DFT results

Formula, Space group, Case, Method, Result
Al2S2Se, I4_1md, -, DFT-PBEsol, formation enthalpy -1.0 eV per atom
Sr2HfPtO6, C2/m, "Bi substitutional on Hf (Bi_Hf), 1 in 4", DFT-PBEsol, net spin magnetic moment per cell 0.987 μ_B; max. atomic spin moment ms 0.090 μ_B